A neutral vacant N site (site 3 of 7) in Al2Ga4InN7 [Cm, No. 8] (42-atom cell) was studied in B1WC, where its calculated gap between filled and empty levels equals 0.000 eV.
Within r2SCAN meta-GGA, the (11-20) surface of HgMnTe2 [R-3m, No. 166] (7.6 Å film) is found to have a density of states within about 0.2 eV of the Fermi level of 0.358 states/eV per atom, a spin polarisation near the Fermi level of 45.64 % and a largest spin moment on one atom of 3.907 μB.